DFT-r2SCAN predicts that KHgAsO4 (space group I-4) has an electrons per atom (filled shells, As 4p) of 1.2, a band centre from the valence band top (filled shells, As 4p) of -4.13 eV, an electrons per atom (filled shells, O 2p) of 5.1 and a band centre from the valence band top (filled shells, O 2p) of -2.00 eV. DFT-r2SCAN gives CoSi (space group C2/m) an electrons per atom (filled shells, Co 3d) of 8.1, a band centre from the Fermi level (filled shells, Co 3d) of -2.75 eV, an electrons per atom (filled shells, Si 3p) of 2.8 and a band centre from the Fermi level (filled shells, Si 3p) of -5.88 eV. DFT-r2SCAN predicts that YScPd4Zn2 (space group R-3m) has an electrons per atom (filled shells, Zn 3d) of 10 and a band centre from the Fermi level (filled shells, Zn 3d) of -7.29 eV. DFT-r2SCAN predicts that NdCu4Au (space group F-43m) has an electrons per atom (filled shells, Nd 5d) of 2.8, a band centre from the Fermi level (filled shells, Nd 5d) of -2.87 eV, an electrons per atom (filled shells, Cu 3d) of 9.8, a band centre from the Fermi level (filled shells, Cu 3d) of -2.98 eV, an electrons per atom (filled shells, Au 5d) of 9.6 and a band centre from the Fermi level (filled shells, Au 5d) of -4.72 eV. DFT-r2SCAN predicts that ordered Sr2In0.5Al0.5 (space group P-1) has an electrons per atom (filled shells, In 5s) of 1.7, a band centre from the Fermi level (filled shells, In 5s) of -5.02 eV, an electrons per atom (filled shells, In 5p) of 3.6, a band centre from the Fermi level (filled shells, In 5p) of -0.79 eV, an electrons per atom (filled shells, Al 3p) of 3.2 and a band centre from the Fermi level (filled shells, Al 3p) of -1.12 eV. DFT-r2SCAN predicts that Sc4Cr2Ga3C3 (space group C2/c) has an electrons per atom (filled shells, Ga 4p) of 2.3, a band centre from the Fermi level (filled shells, Ga 4p) of -2.70 eV, an electrons per atom (filled shells, C 2p) of 3.3 and a band centre from the Fermi level (filled shells, C 2p) of -3.17 eV. DFT-r2SCAN gives Rb3HgZn2F9 (space group P-3m1) an electrons per atom (filled shells, Rb 4p) of 6.0, a band centre from the valence band top (filled shells, Rb 4p) of -8.19 eV, an electrons per atom (filled shells, Hg 5d) of 9.9, a band centre from the valence band top (filled shells, Hg 5d) of -4.29 eV, an electrons per atom (filled shells, Zn 3d) of 10 and a band centre from the valence band top (filled shells, Zn 3d) of -3.45 eV. DFT-r2SCAN predicts that EuMgRuH6 (space group F-43m) has an electrons per atom (filled shells, H 1s) of 1.2 and a band centre from the valence band top (filled shells, H 1s) of -5.71 eV. r2SCAN+rVV10 gives C12H22ClNO4 (space group P2_1) an electrons per atom (filled shells, C 2p) of 2.8, a band centre from the valence band top (filled shells, C 2p) of -4.61 eV, an electrons per atom (filled shells, H 1s) of 0.7, a band centre from the valence band top (filled shells, H 1s) of -4.82 eV, an electrons per atom (filled shells, O 2p) of 4.6 and a band centre from the valence band top (filled shells, O 2p) of -3.61 eV. r2SCAN+rVV10 gives Rb2KLaBr6 (space group P2_1/c) an electrons per atom (filled shells, Rb 4p) of 6.0, a band centre from the valence band top (filled shells, Rb 4p) of -8.74 eV, an electrons per atom (filled shells, K 3p) of 6.0, a band centre from the valence band top (filled shells, K 3p) of -11.39 eV, an electrons per atom (filled shells, La 5d) of 1.6 and an electrons per atom (filled shells, La 4f) of 0.2. DFT-r2SCAN gives Rb2AgF3 (space group C2/c) an electrons per atom (filled shells, Rb 4p) of 6.0, a band centre from the valence band top (filled shells, Rb 4p) of -9.04 eV, an electrons per atom (filled shells, Ag 4d) of 9.8, a band centre from the valence band top (filled shells, Ag 4d) of -1.71 eV, an electrons per atom (filled shells, F 2p) of 5.8 and a band centre from the valence band top (filled shells, F 2p) of -2.60 eV. DFT-r2SCAN gives Ba3Ag3Ga (space group C2/m) an electrons per atom (filled shells, Ga 4p) of 2.9 and a band centre from the Fermi level (filled shells, Ga 4p) of -1.79 eV. r2SCAN+U gives Na3V(AsO4)(CO3) (space group P2_1/m) an electrons per atom (filled shells, V 3d) of 3.5, a band centre from the valence band top (filled shells, V 3d) of -0.87 eV, an electrons per atom (filled shells, C 2p) of 1.4, a band centre from the valence band top (filled shells, C 2p) of -8.81 eV, an electrons per atom (filled shells, As 4s) of 0.5 and a band centre from the valence band top (filled shells, As 4s) of -10.99 eV. DFT-r2SCAN gives TlSO3F (space group Pnma) an electrons per atom (filled shells, O 2p) of 4.8, a band centre from the valence band top (filled shells, O 2p) of -2.66 eV, an electrons per atom (filled shells, F 2p) of 5.5 and a band centre from the valence band top (filled shells, F 2p) of -4.80 eV. DFT-r2SCAN gives Sc4BCl6 (space group Pbam) an electrons per atom (filled shells, Sc 3d) of 1.6, a band centre from the Fermi level (filled shells, Sc 3d) of -3.25 eV, an electrons per atom (filled shells, B 2p) of 2.9, a band centre from the Fermi level (filled shells, B 2p) of -1.65 eV, an electrons per atom (filled shells, Cl 3p) of 5.4 and a band centre from the Fermi level (filled shells, Cl 3p) of -5.61 eV. DFT-r2SCAN predicts that V3Fe4Zn (space group R-3m) has an electrons per atom (filled shells, V 3d) of 4.0, a band centre from the Fermi level (filled shells, V 3d) of -2.39 eV, an electrons per atom (filled shells, Fe 3d) of 6.7, a band centre from the Fermi level (filled shells, Fe 3d) of -2.97 eV, an electrons per atom (filled shells, Zn 3d) of 9.9 and a band centre from the Fermi level (filled shells, Zn 3d) of -7.43 eV.